| Crystal | System | Method | Remark | ¹⁷O quadrupolar coupling constant C_Q [MHz] |
|---|---|---|---|---|
| amorphous In-Ga-Zn oxide (In:Ga:Zn = 10:1:1) | O atom (bonded to 4 In; 3.05 Å from the defect) at interstitial H (charge -1; as a hydroxyl; nearest metals In at 2.4 Å, In at 2.5 Å, In at 2.6 Å, In at 2.9 Å and In at 3.1 Å) | LAK on r²SCAN geometries | such values missed their lab check; a learned potential made the glass; it may ionize in a larger cell; metals trap two of the electrons, and in HSE06 such forms are almost never as stable as charge +1; the sign means little, as η is near 1 | 1.20 |